Computed values

Formula & Space group & Case & Method & Remark & Result \\
\hline
orthorhombic ordered NaMg$_{0.5}$Zn$_{0.5}$Sb$_{0.5}$As$_{0.5}$ & Pmm2, orthorhombic & - & AM05 & doubtful: the cell and its end members may not have kept one structure & energy of mixing from Na2MgZnAs2 and Na2MgZnSb2 in the P-4m2 structure 11.52 meV/atom \\
InGa3Te3Se & P3m1 & +0.75% biaxial strain in the (0001) plane & r²SCAN+D3(BJ) & - & strain normal to the (0001) plane -0.431 % \\